hexagonal Sr6Ca6SnSi5 (strontium calcium tin silicide) (space group P-6, No. 174), (0001) in-plane biaxial strain of +1.5%, no out-of-plane cell relaxation by vdW-DF3-opt2 (remark: doubtful: the gap is so narrow that the bands may be crossed or inverted) => calculated energy band gap 0.14 eV
monoclinic Ag5BiO5 (silver bismuth oxide) (space group C2/m, No. 12), biaxial ε_∥ = +0.8%, (001) plane by MACE-MPA-0 (machine-learned potential) => volume 15.2 Å^3/atom